Calculated properties

Ba$_3$Au (space group Cmcm)
functional: r2SCAN meta-GGA
volume: 49 Å³ per atom